Simulation summary

crystal  symmetry  functional  result
hexagonal UPH  P-6m2  DFT-r2SCAN  m(U) 1.61 μB; m(P) -0.10 μB
monoclinic Hg2CrTa2Se6  C2/m  r2SCAN+rVV10  m(Cr) 2.64 μB; m(Ta) -0.23 μB
monoclinic Na2Cu2CrSe4  C2/m  DFT-r2SCAN  m(Cr) 2.98 μB
rhombohedral Co6Pt12Cu  R-3  DFT-r2SCAN  m(Co) 2.22 μB
cubic TiMnFeGe  F-43m  DFT-r2SCAN  m(Ti) -0.95 μB; m(Mn) 3.39 μB; m(Fe) 2.57 μB
trigonal InRhSbO6  P-31c  DFT-r2SCAN  m(Rh) 0.47 μB; m(O) 0.07 μB
NbWMoCr  F-43m  DFT-r2SCAN  m(W) -0.03 μB; m(Cr) 0.12 μB
monoclinic K3IrF7  Cm  DFT-r2SCAN  m(Ir) 0.51 μB
tetragonal La2ScGe2  P4/mbm  DFT-r2SCAN  m(La) 0.05 μB; m(Sc) 0.20 μB
rhombohedral CoNi2Cu  R3m  DFT-r2SCAN  m(Co) 2.00 μB
triclinic C7H9CoNO7  P-1  r2SCAN+U+rVV10  m(Co) 2.61 μB
tetragonal NiPt2Au  P4mm  DFT-r2SCAN  m(Ni) 0.98 μB
orthorhombic Bi2CuIrO8  Cmmm  r2SCAN+U  m(Cu) 0.65 μB; m(Ir) 0.58 μB
VNi6Rh2  C2/m  DFT-r2SCAN  m(V) -0.46 μB; m(Rh) 0.44 μB
tetragonal NiRu2Ir9  P4/mmm  DFT-r2SCAN  m(Ni) 0.45 μB; m(Ru) -0.06 μB
Sc5CoIr4  P4/mmm  DFT-r2SCAN  m(Co) 1.31 μB
rhombohedral Tl4La3CeS8  R-3m  r2SCAN+rVV10  m(Ce) 0.99 μB
EuCuW2O8  P-1  r2SCAN+U  m(Eu) 6.21 μB; m(Cu) -0.26 μB
orthorhombic Y2Ga2Al  Immm  DFT-r2SCAN  m(Y) 0.10 μB
tetragonal LiCdPdF6  P42nm  DFT-r2SCAN  m(Pd) 0.62 μB
hexagonal Y6GaSn2  P-62m  DFT-r2SCAN  m(Ga) -0.10 μB; m(Sn) -0.06 μB
monoclinic Rb3La2UTe6  C2/m  r2SCAN+rVV10  m(U) 2.83 μB
monoclinic Ni6PtCu2  C2/m  DFT-r2SCAN  m(Pt) 0.25 μB
monoclinic NiRhO4  P2/m  r2SCAN+U  m(Ni) -1.06 μB; m(Rh) 0.47 μB